Calculated properties

Within HSE06, a Pd dopant on an Al site (Pd$_{\mathrm{Al}}$) in AlN (charge -1, spin 1, about Cs symmetry, nucleus: Al with 4 N at 1.84 to 1.90 Å, 3.17 Å from the atom with the most spin, mean of 2 alike) (remark: the isotropic part lacks core polarization) is found to have an isotropic ²⁷Al hyperfine coupling a of -5.18 MHz and an axial ²⁷Al hyperfine coupling b (A∥ = a + 2b) of 0.37 MHz.